First-principles data

Calculations on WMo2 (Cmcm) with r2SCAN yield a V/N of 15.7 Å^3/atom.